Calculated properties

With transition-state theory on optB88-vdW//r2SCAN+rVV10, we obtain for the reaction Mo(cht)(CO)3 → Mo(cht)(CO)2* + CO (Mo(cht)(CO)3 = tricarbonyl(cycloheptatriene)molybdenum) on β-Si3N4(0001) with 6.0 OH and 6.0 NH per nm² (1.50 nm² cell, gas at 10 Pa) (remark: not checked against measurements; the slab has a lower form) an E_a for desorption of the gaseous product (Arrhenius, 250 °C) of 0.13 eV and a log10 k in s⁻¹ for the product desorption step at 250 °C of 12.3.
Calculations on the reaction Ru(PhEt)(Et-chd·H)* + H2 → Ru(Et-chd·H)(H2)* + PhEt (with further changes of bonds) on methylated amorphous SiO2 (a model of SiOCH), with 2.8 Si-CH3 and 1.4 OH per nm², carrying the product of O-H* + Ru(PhEt)(Et-chd) → O-Ru(PhEt)(Et-chd·H)* (1.45 nm² periodic slab, gas held at 10 Pa) with transition-state theory on HSE06-D3(BJ)//r2SCAN+rVV10 (remark: not checked against measurements; a structure isn't fully relaxed; one patch of a glass that a learned potential made; other bonds change too; the slab may have a lower form; with estimated vibrations) yield an E_a for desorption of the gaseous product (Arrhenius, 250 °C) of 0.50 eV and a log10 k in s⁻¹ for the product desorption step at 250 °C of 12.0.
Calculations on the reaction O-H* + Hf(NMe2)4 → O-Hf(NMe2)3* + HNMe2 (Hf(NMe2)4 = tetrakis(dimethylamido)hafnium) at a full inhibitor layer of pyridine (bound by pyridine + H* → C5H6N*; 1.4 per nm²), less one molecule per cell, on amorphous TiO2 with 4.1 OH per 100 Å² of surface (1.46 nm² periodic slab, gas held at 10 Pa) with transition-state theory on rev-vdW-DF2//r2SCAN+rVV10 (remark: not checked against measurements; one patch of a glass that a learned potential made; with estimated vibrations) yield an E_a for desorption of the gaseous product (Arrhenius, 250 °C) of 1.13 eV and a log10 k in s⁻¹ for the product desorption step at 250 °C of 7.1.
Calculations on the reaction OH* + Hacac → acac* + H2O (Hacac = acetylacetone (enol)) on amorphous HfO2 with 6.7 OH per 100 Å² of surface (1.19 nm² periodic slab, gas held at 10 Pa) with transition-state theory on r2SCAN+rVV10 (remark: not checked against measurements; one patch of a glass that a learned potential made) yield an E_a for desorption of the gaseous product (Arrhenius, 250 °C) of 0.63 eV, a log10 of the prefactor of desorption of the gaseous product in s⁻¹ at 250 °C of 16.3 and a log10 k in s⁻¹ for the product desorption step at 250 °C of 10.2.
With transition-state theory on ωB97M-V//r2SCAN+rVV10, we obtain for the reaction O-H* + GaMe3 → O-GaMe2* + CH4 (GaMe3 = trimethylgallium) at a full inhibitor layer of aniline (bound by aniline + OH* → C6H6N* + H2O; 4.5 per nm²), less one molecule per cell, on amorphous Al2O3 with 7.2 OH per 100 Å² of surface (1.11 nm² periodic slab, gas held at 10 Pa) (remark: not checked against measurements; one patch of a glass that a learned potential made; the slab has a lower form; with estimated vibrations) an E_a for desorption of the gaseous product (Arrhenius, 250 °C) of 0.10 eV and a log10 k in s⁻¹ for the product desorption step at 250 °C of 11.5.
Calculations on the reaction N-H* + SiMe3(NMe2) → N-SiMe3* + HNMe2 (SiMe3(NMe2) = (dimethylamino)trimethylsilane) on AlN(0001) with three NH2 and one NH3 per four surface Al atoms (1.00 nm² periodic slab, gas held at 10 Pa) with transition-state theory on optB88-vdW//r2SCAN+rVV10 (remark: not checked against measurements; the polar slab has an unscreened field) yield an E_a for desorption of the gaseous product (Arrhenius, 250 °C) of 0.46 eV and a log10 k in s⁻¹ for the product desorption step at 250 °C of 11.3.